DFT results

A neutral Te atom on Si's site in H-covered Si(110) (1.25 nm² supercell) was studied in r2SCAN+rVV10 (remark: includes a rearrangement of the surface), where its ⟨d(Te–host)⟩ for Te in atomic layer 2 equals 2.60 angstrom.